W((CH3)3CN)2(N(CH3)2) adsorbed on Si-terminated tetragonal WSi2(112)
functional: r2SCAN+rVV10//rev-vdW-DF2
remark: the same calculation in rev-vdW-DF2 missed its lab check
formation energy relative to W(s), CH₄(g), NH₃(g) and H₂(g): 6.10 eV

amorphous Si₃N₄ with surface densities of 4.3 NH₂ and 4.3 NH per nm², reaction MoOF4 → MoOF3* + F*, 1.16 nm² periodic slab, gas held at 10 Pa
functional: transition-state theory on optB88-vdW//r2SCAN+rVV10
remark: r2SCAN+rVV10 missed its lab check on sticking probabilities; an electron probably moves on adsorption; its edge-sharing tetrahedra may be unusually reactive; one patch of a glass that a learned potential made; other bonds change too; the product can fall back, so it assumes a further step that takes 1 s; the slab has a lower form; with estimated vibrations
log10 of the site-normalised net rate (s⁻¹) at 150 °C, parallel reactions not considered: -0.2
log10 of the site-normalised net rate (s⁻¹) at 250 °C, parallel reactions not considered: 2.2
log10 of the site-normalised net rate (s⁻¹) at 350 °C, parallel reactions not considered: 2.3
log10 of the site-normalised net rate (s⁻¹) at 450 °C, parallel reactions not considered: 0.8